Simulation summary

When ScGaB2N4 in Amm2 is calculated with MACE-MPA-0 (machine-learned potential), the bulk modulus B$_{0}$ is 224 GPa.